DFT results

When one N atom replacing one O atom in amorphous In-Ga-Zn oxide (In:Ga:Zn atomic ratio 5:1:6) (O site with d(O–Ga) = 1.84 Å and d(O–In) = 2.06, 2.16 Å in the defect-free cell) is calculated with HSE06 (relaxed in HSE06) (remark: a learned potential made the glass; not checked against measurements, and a related check on crystals missed; one site in one model), the donor ionization energy (+1/0) is 1.11 eV, the (0/−1) charge transition level below the CBM is 0.72 eV, the (+1/−1) charge transition level above the VBM is 1.37 eV, the (+1/0) charge transition level above the VBM is 1.17 eV and the acceptor ionization energy (0/−1) is 1.56 eV. We ran r2SCAN meta-GGA on interstitial O in amorphous In-Ga-Zn oxide (In:Ga:Zn = 3:2:1) (at a site where it rests at charge 0 as a peroxide ion, with O bonded to Ga at 1.91 Å, In at 2.16 Å, and O bonded to Zn at 1.98 Å, Ga at 2.01 Å) (remark: a learned potential made the glass; not checked against measurements, and a related check on crystals missed; the RPA puts such levels lower in energy; one site in one model) and found that its (0/−2) charge transition level below the CBM is 0.76 eV. When interstitial H in amorphous In-Zn oxide (In:Zn = 1:5) (150-atom sample no. 4) is calculated with r2SCAN meta-GGA (remark: a learned potential made the glass; not checked against measurements; the RPA puts such levels lower in energy; the trap may ionise in a larger cell), the (+1/-1) charge transition level below the conduction band minimum, between the most stable site of each charge state is -0.96 eV. We ran HSE06 hybrid DFT on interstitial oxygen in amorphous indium gallium zinc oxide (In:Ga:Zn = 5:1:3) (site hosting a peroxo group at net defect charge 0, with Ga–O (1.87 Å) and In–O (2.20 Å) bonds to one atom and two Zn–O bonds (1.98, 2.07 Å) to the other) (remark: a learned potential made the glass; not checked against measurements, and a related check on crystals missed; a single hole may be bound too weakly; one site in one model) and found that its (0/−1) charge transition level below the CBM is 0.23 eV, its (−1/−2) charge transition level below the CBM is 0.80 eV, its acceptor ionization energy (0/−1) is 1.90 eV and its (−1/−2) charge transition level above the VBM is 1.34 eV. We ran HSE06 (relaxed in HSE06) on interstitial hydrogen in amorphous indium gallium zinc oxide (In:Ga:Zn = 1:3:2) (model 4 (168 atoms/cell)) (remark: a learned potential made the glass; not checked against measurements; the RPA puts such levels lower in energy) and found that its E_c − E(+1/-1) between the ground-state sites of the two charge states (q = -1: hydride only) is -0.58 eV and its (+1/-1) charge transition level below the conduction band minimum, between the most stable site of each charge state is -0.19 eV. When O_i in amorphous InGaZnO4 with a low mass density of 5.53 g/cm³ (at a site where it rests at charge 0 as a peroxide ion, with O bonded to Zn at 2.05 Å, Zn at 2.05 Å, Zn at 2.35 Å, and O bonded to Zn at 2.14 Å, In at 2.20 Å, In at 2.26 Å) is calculated with r2SCAN meta-GGA (remark: a learned potential made the glass; not checked against measurements, and a related check on crystals missed; the RPA puts such levels lower in energy; one site in one model), the (0/−2) charge transition level below the CBM is 0.82 eV. We ran HISS on O-vacancy defect in an a-In-Ga-O film composition of In:Ga = 2:1 (atomic) (site-averaged value) (remark: a learned potential made the glass; not checked against measurements; leaves out sites that trap nothing, so probably too deep for the whole film; some of its traps are shallow in r2SCAN, and may ionise in a larger cell) and found that its (+2/0) charge transition level below the CBM is -0.17 eV, its (+2/0) charge transition level below the conduction band minimum, after any downhill hop in each charge state is -0.32 eV and its +2/0 transition level below the conduction band, with both charges kept at one site is 0.04 eV. When oxygen interstitial (O_i) in amorphous Ga-Zn oxide with Ga:Zn = 5:1 (at a site where it rests at charge 0 as a peroxide ion, with O bonded to Ga at 1.89 Å, and O bonded to Ga at 1.93 Å, Ga at 1.96 Å) is calculated with HISS (remark: a learned potential made the glass; not checked against measurements, and a related check on crystals missed; a single hole may be bound too weakly; one site in one model), the (0/−1) charge transition level below the CBM is 1.14 eV, the (−1/−2) charge transition level below the CBM is 2.34 eV, the acceptor ionization energy (0/−1) is 3.24 eV and the (−1/−2) charge transition level above the VBM is 2.04 eV. When a peroxy linkage formed by self-trapped holes (charge state +2) in an amorphous oxide of In and Ga in the atomic ratio 1:5 (on atoms within a few Å of an O site at the VBM, initially bonded to Ga (1.82 Å), Ga (2.07 Å) and In (2.08 Å)) is calculated with HISS (remark: a learned potential made the glass; not checked against measurements, and a related check on crystals missed; one site in one model), the (+2/0) charge transition level below the CBM is 2.79 eV and the (+2/0) charge transition level above the VBM is 1.39 eV. When hydrogen interstitial (H_i) in amorphous In-Ga oxide with In:Ga = 1:1 (sample-averaged) is calculated with HSE06 hybrid DFT (remark: a learned potential made the glass; not checked against measurements; the RPA puts such levels lower in energy), the E_c − E(+1/-1) between the ground-state sites of the two charge states (q = -1: hydride only) is -1.03 eV. We ran r2SCAN meta-GGA on an O vacancy in amorphous In-Ga-Zn oxide (In:Ga:Zn = 3:1:1) (168-atom sample no. 6) (remark: a learned potential made the glass; not checked against measurements; the RPA puts such levels lower in energy) and found that its (+2/0) charge transition level below the conduction band minimum, between the most stable site of each charge state is -0.42 eV. We ran HSE06 hybrid DFT on the N dopant at the O site of amorphous In-Zn-O with cation ratio In:Zn = 1:1 (at an O site with original bond lengths of 1.92, 1.96 and 2.04 Å (Zn–O) and 2.21 Å (In–O)) (remark: a learned potential made the glass; not checked against measurements, and a related check on crystals missed; a single hole may be bound too weakly; one site in one model) and found that its (0/−1) charge transition level below the CBM is 0.39 eV and its acceptor ionization energy (0/−1) is 1.54 eV.